DFT results

transition-state theory on r2SCAN+rVV10 predicts that the reaction O-H* + Ru(dmbd)(CO)3 → O-Ru(CO)3(dmbd·H)* (Ru(dmbd)(CO)3 = tricarbonyl(2,3-dimethylbutadiene)ruthenium) at a full inhibitor layer of acetic acid (bound by AcOH + OH* → C2H3O2* + H2O; 3.4 per nm²) on a-SiO2 (4.1 OH/nm²) (1.45 nm² cell, gas at 10 Pa) (remark: not checked against measurements; one patch of a glass that a learned potential made; the slab has a lower form; with estimated vibrations) has a log10 of the pre-exponential factor for the reaction from the adsorbed state in s⁻¹ at 250 °C of 14.1 and a log10 of the first-order rate constant for reaction of the adsorbed species, in s⁻¹, at 250 °C of -12.0.
r²SCAN predicts that a Ga atom (bonded to 4 O; 3.67 Å from the defect) at an O vacancy (charge 0; the missing O was bonded to 1 Ga and 3 Zn; nearest metals Zn at 1.7 Å, Zn at 1.8 Å, Ga at 1.8 Å, Zn at 2.6 Å and In at 3.4 Å) in a-InGaZnO4 (remark: such values missed their lab check; a learned potential made the glass) has a ⁷¹Ga QCC (C_Q) of 11.6 MHz and a η_Q of 0.56.